Simulation summary

crystal & symmetry & system & functional & remark & result & expt. \\
\hline
tetragonal AgCd$_2$AlSe$_4$ & I$\bar{4}$ & under 2 GPa & PBEsol & doubtful & static dielectric constant 10.4 & - \\
rhombohedral Sc$_3$C$_2$ & R$\bar{3}$c & - & PET-OMat-S (machine-learned potential) & - & formation energy -0.48 eV per atom & - \\
monoclinic InAlCl$_6$ & C2 & -0.5% (001) biaxial strain & r2SCAN+D3(BJ) & - & lowest optical phonon at the zone centre (negative if imaginary) 84.52 cm⁻¹ & - \\
In3NAsSb & P3m1 & +1% uniaxial strain along [1-100] & HSE06 & - & density of states within about 0.2 eV of the Fermi level 0.138 states/eV per atom & - \\
rock salt SrS & Fm$\bar{3}$m & -0.8% uniaxial strain parallel to [111] & WC & - & calculated smallest direct gap 2.824 eV & unstrained SrS (NaCl structure, Fm-3m): smallest direct gap = 4.83 eV (2 K, at X) \\
In4AlSb5 & R3m & - & HSE06 & - & electron effective mass 0.03 electron masses & - \\
tetragonal CaAlNbIr$_2$ & I$\bar{4}$m2 & - & PBEsol & - & density of states within about 0.2 eV of the Fermi level 0.799 states/eV per atom; shear modulus (Hill average) 35.91 GPa; Young's modulus (Hill average) 99.58 GPa; elastic constant C11 166.5 GPa; elastic constant C12 128.1 GPa; elastic constant C13 126.2 GPa & - \\
Cd3Hg2STe4 & Imm2 & - & PBEsol & without LO-TO splitting & highest zone-center phonon 229 cm⁻¹ & - \\